| crystal | system | method | remark | log10 of the net rate per site in s⁻¹ at 150 °C, for this reaction in the absence of competing ones | log10 of the net rate per site in s⁻¹ at 250 °C, for this reaction in the absence of competing ones | log10 of the net rate per site in s⁻¹ at 350 °C, for this reaction in the absence of competing ones |
|---|---|---|---|---|---|---|
| bare Ru(0001) | reaction RuO4 → RuO3* + O* at a full inhibitor layer of HCOOH (bound by HCOOH → CHO2* + ½ H2; 7.6 per nm²), 1.57 nm² cell, gas at 10 Pa | transition-state theory on optB88-vdW//r2SCAN+rVV10 | not checked against measurements; from a constrained structure, not a true saddle; other bonds change too; the product can fall back, so it assumes a further step that takes 1 s; the top may be a constrained point on the way into the layer; with estimated vibrations | -7.1 | -7.3 | -8.2 |